Computed values

Q: What does r²SCAN give for a (110) slab of H6OsSr2 (Fm-3m) (5.3 Å slab)?
A: The surface formation energy is 0.75 J/m2.

Task: estimate the HSE12s result for the (110) surface of CrFeSb4 (P2/m) (8.3 Å film) (remark: doubtful: it includes the strain energy of another functional's geometry).
Answer: surface formation energy 0.04 J/m2

Task: estimate the HSE06 result for a (110) slab of AsCaZn (C2/m) (11.6 Å slab) (remark: doubtful: it includes the strain energy of another functional's geometry).
Answer: surface formation energy 1.00 J/m2

Q: What does r²SCAN give for a (100) slab of ScSiY (I4/mmm) (4.2 Å slab)?
A: The surface formation energy is 1.26 J/m2.

Task: estimate the MACE-MPA-0 (machine-learned potential) result for a (11-20) slab of AsAu2PSr2 (P-6m2) (4.4 Å slab).
Answer: surface formation energy 0.73 J/m2

Q: What does WC give for a (100) slab of AlGa2Mn3 (Cmmm) (7.6 Å slab) (remark: doubtful: it includes the strain energy of another functional's geometry)?
A: The surface formation energy is 1.99 J/m2.

Q: What does r²SCAN give for a (11-20) slab of AsBeHSr (P3m1) (4.0 Å slab)?
A: The surface formation energy is 0.78 J/m2.

Task: estimate the PET-OMat-S (machine-learned potential) result for a (110) slab of AgLa5Zn4 (P4/mmm) (10.5 Å slab) (remark: doubtful: the cells may differ in a second way, such as a distortion that only some of them made, so their differences needn't come from the stated change).
Answer: surface formation energy 0.64 J/m2

Q: What does HSE06 give for a (11-20) slab of GaLaNi (P63/mmc) (6.4 Å slab) (remark: doubtful: it includes the strain energy of another functional's geometry)?
A: The surface formation energy is 1.20 J/m2.

Task: estimate the r²SCAN+SOC result for the (100) surface of InAl4N5 (I-4) (3.5 Å film).
Answer: surface formation energy 3.43 J/m2

Q: What does HSE06 give for the (11-20) surface of Hf4GePN2 (P-6m2) (8.2 Å film) (remark: doubtful: it includes the strain energy of another functional's geometry)?
A: The surface formation energy is 1.89 J/m2.

Task: estimate the HSE06 result for the (001) surface of CaCo4Sn6 (I-42m) (9.3 Å film) (remark: doubtful: it includes the strain energy of another functional's geometry).
Answer: surface formation energy 1.21 J/m2

Task: estimate the HSE06 result for a (110) slab of BaCa8Sr4 (C2/m) (5.2 Å slab) (remark: doubtful: it includes the strain energy of another functional's geometry).
Answer: surface formation energy 0.42 J/m2

Q: What does PET-MAD-S 1.6 (machine-learned potential) give for a (10-11) slab of In2Te3 (indium sesquitelluride) (R-3c) (12.2 Å slab)?
A: The surface formation energy is 0.00 J/m2.

Q: What does r²SCAN give for a (001) slab of Ag3Ca2In2 (C2/m) (6.5 Å slab)?
A: The surface formation energy is 0.84 J/m2.

Task: estimate the HSE06 result for a (110) slab of Ag4AlLa5 (P4/mmm) (10.6 Å slab) (remark: doubtful: it includes the strain energy of another functional's geometry).
Answer: surface formation energy 0.82 J/m2

Q: What does TM give for a (110) slab of K2Se5 (dipotassium pentaselenide) (C2/m) (12.3 Å slab) (remark: doubtful: it includes the strain energy of another functional's geometry)?
A: The surface formation energy is 0.22 J/m2.

Q: What does PET-OMat-S (machine-learned potential) give for a (001) slab of Ag4Si (P-421c) (8.6 Å slab)?
A: The surface formation energy is 0.94 J/m2.

Q: What does PBEsol give for a (11-20) slab of IrSr2Zn (R3m) (15.1 Å slab)?
A: The surface formation energy is 0.78 J/m2.

Task: estimate the HSE06 result for a (100) slab of Rh2ScSi (I4/mmm) (8.2 Å slab) (remark: doubtful: it includes the strain energy of another functional's geometry).
Answer: surface formation energy 1.71 J/m2

Task: estimate the BEEF-vdW result for a (110) slab of GaMn2Mo (Fm-3m) (8.2 Å slab) (remark: doubtful: it includes the strain energy of another functional's geometry).
Answer: surface formation energy 1.76 J/m2

Task: estimate the PET-OMAD-S (machine-learned potential) result for a (001) slab of BiCaLi (Pnma) (12.6 Å slab).
Answer: surface formation energy 0.67 J/m2

Task: estimate the optB88-vdW result for a (110) slab of AgCaLaY (P4mm) (5.1 Å slab) (remark: doubtful: it includes the strain energy of another functional's geometry).
Answer: surface formation energy 0.80 J/m2

Task: estimate the PBEsol result for the (100) surface of InAl4Sb5 (I-4) (14.8 Å film).
Answer: surface formation energy 0.85 J/m2